First-principles data

Ca2ScGaS5 in Cmc21 was studied in r²SCAN, where its electron effective mass along a equals 0.36 m0, its electron effective mass me* along the c direction equals 0.68 m0 and its electron effective mass along the b axis equals 2.5 m0.

Within r²SCAN, K3Cu2InF9 in C2/m is found to have a V/N of 14.5 Å³ per atom.

MoIr3Al2 in P4/mmm was studied in r²SCAN, where its reflectance at 450 nm equals 50 %, its reflectance at 550 nm equals 57 %, its reflectance at 633 nm equals 56 % and its reflectance at 650 nm equals 56 %.

Within r2SCAN+rVV10, C8H10Cu2F4N4O2 in P21/c is found to have a per-atom electron population of the occupied Cu(3d) states of 9.2, an occupied Cu 3d band centre relative to the VBM of -2.19 eV, a per-atom electron population of the occupied C(2p) states of 2.3, an occupied C 2p band centre relative to the VBM of -6.14 eV, a per-atom electron population of the occupied O(2p) states of 5.0 and an occupied O 2p band centre relative to the VBM of -5.25 eV.

Within r²SCAN, Ti₂Rh₃Zn in #123 is found to have an ε″ (interband, 0.5 eV) of 61, an ε″ (interband, 0.75 eV) of 33, an ε″ (interband, 1 eV) of 26, an ε″ (interband, 1.25 eV) of 25, an ε″ (interband, 1.5 eV) of 22 and an ε″ (interband, 2 eV) of 17.

Within r²SCAN, LaY₃Ni₂ in #12 is found to have a ħω_p of 1.87 eV, a root-mean-square Fermi velocity of 1.96 ×10⁵ m/s, a ρ0λ product of 30.3 ×10⁻¹⁶ Ω m², a lowest plasma frequency ωp of 1.60 eV, a max. plasma freq. of 2.03 eV and a product of bulk resistivity and mean free path (ρ0λ) along the optimal axis of 26.3 ×10⁻¹⁶ Ω m².

Fe3(PO4)2·8H2O in C2/m was studied in HSE06, where its computed Eg equals 3.90 eV.

Within r²SCAN, Ca₃Pd₄Sn₄ in #217 is found to have a small-sphere absorption in water over the 400–700 nm range of 23 μm²/μm³ and a small-sphere absorption in water over the 700–1350 nm range of 6.8 μm²/μm³.

AgZn₅Ga₄ in #166 was studied in r²SCAN, where its nearest-neighbour Zn–Ga distance equals 2.67 Å and its nearest-neighbour Ag–Zn distance equals 2.73 Å.

Within r²SCAN, ScIn in #123 is found to have a relative change in magnetic moment per unit volumetric strain, (dM/M)/(dV/V) of 0.47 and a bulk modulus of 70.9 GPa.

Within r²SCAN, Sr₃CdTa₂O₉ in #5 is found to have a distance to the convex hull of 2 meV atom⁻¹, a cohesion energy of 6.23 eV/atom, a theoretical density of 7.15 g cm⁻³ and a heat of formation with spin-orbit effects included of -3.030 eV/atom.

Within r²SCAN, DyRhGe in Pnma is found to have an ε″ (interband, 0.5 eV) of 36, an ε″ (interband, 0.75 eV) of 34, an ε″ (interband, 1 eV) of 31, an ε″ (interband, 1.25 eV) of 23, an ε″ (interband, 1.5 eV) of 18 and an ε″ (interband, 2 eV) of 15.

Sc₄Pt₅Ag in #123 was studied in r²SCAN, where its heat of formation equals -1.12 eV/atom.

Sr₂Zn₅Sn in #63 was studied in r²SCAN, where its V/N equals 22.4 Å³ per atom.

Within r2SCAN+U, Rb3NpGe2O8 in C2/m is found to have an average partial charge on rubidium by Bader partitioning of 0.87 e, an average partial charge on neptunium by Bader partitioning of 2.81 e, an average partial charge on germanium by Bader partitioning of 2.41 e and an average partial charge on oxygen by Bader partitioning of -1.28 e.

Within r²SCAN, HoBCO (Ba₂HoCu₃O₇) (remark: 4f moments left out) is found to have a relative change in magnetic moment per unit volumetric strain, (dM/M)/(dV/V) of 0.07 and a bulk modulus of 121 GPa. Experimentally, Ba2HoCu3O7 (Pmmm) has a bulk modulus of 167 GPa (powder, oxygen content 7-δ, high-pressure X-ray diffraction).

Within r2SCAN+U, MgUF₆ in #225 is found to have a per-atom electron population of the occupied U(6d) states of 1.1, an occupied U 6d band centre relative to the VBM of -5.61 eV, a per-atom electron population of the occupied U(5f) states of 2.6, an occupied U 5f band centre relative to the VBM of -1.25 eV, a per-atom electron population of the occupied F(2p) states of 5.6 and an occupied F 2p band centre relative to the VBM of -4.96 eV.

Within r²SCAN, Ni₂CuB₂ in #127 is found to have a G of 94.9 GPa, a Young's modulus E of 254 GPa, a Poisson's ratio of 0.34, a theoretical density of 7.95 g cm⁻³, a bulk modulus of 257 GPa and a universal elastic anisotropy (AU) of 1.5.

C₁₆H₁₀BrNO₃ in #2 was studied in r2SCAN+rVV10, where its magnitude of e²qQ/h at the Br site equals 533 MHz and its Br NQR frequency ν_NQR (highest line) equals 267 MHz.

TlNiCo₃O₈ in #12 was studied in r2SCAN+U, where its K/G equals 1.88, its P-wave velocity VP equals 5.34 km/s, its shear wave velocity equals 2.98 km/s, its average sound velocity equals 3.32 km/s, its Debye temp. equals 436 K and its minimum lattice contribution to the thermal conductivity equals 1.2 W m⁻¹ K⁻¹.

NiSeO₄ in #15 was studied in r2SCAN+U, where its electron m* at 7° relative to [101̄] equals 5.1 m0, its electron effective mass along the b axis equals 5.8 m0 and its electron m* at 3° relative to [101] equals 8.8 m0.

Zr₃FeAl₃Ge₂ in #189 was studied in r²SCAN, where its heat of formation equals -0.62 eV/atom.

Rb₃DyHo₂S₆ in #12 was studied in HSE06 (remark: 4f levels left out), where its computed direct band gap equals 3.63 eV.

Within r²SCAN, Ru₂Zn₃ in #213 is found to have a Ru 4d partial density of states at the Fermi level per eV per Ru atom of 0.65 and a Zn 3d partial density of states at the Fermi level per eV per Zn atom of 0.009.